Computed values

WC gives TlIn2SbS4 [I-42m, tetragonal] (remark: doubtful: it includes the strain energy of another functional's geometry) an energy of mixing from Tl3SbS4 and In3SbS4 in the I-43m structure of 1.197 meV/atom. rSCAN gives Tl2InSbS4 [I-42m, tetragonal] (remark: doubtful: it includes the strain energy of another functional's geometry) an energy of mixing from Tl3SbS4 and In3SbS4 in the I-43m structure of 0.119 meV/atom.